Simulation summary

Crystal	Space group	Case	Functional	Result
VHfO4 (100) surface	P21	14.4 Å film	DFT (PBEsol)	maximum local spin moment 1.027 μB
InCsI2 (10-10) surface	P-3m1	17.9 Å film	HSE06@PBE	theoretical E_g^dir 3.222 eV
brucite (H2MgO2)	-	two-dimensional crystal, 2 layers	DFT-LDA	electron affinity 0.71 eV
Sn2Pb3S5 (010) surface	C2/m	5.8 Å film	DFT-LDA	electron affinity 3.24 eV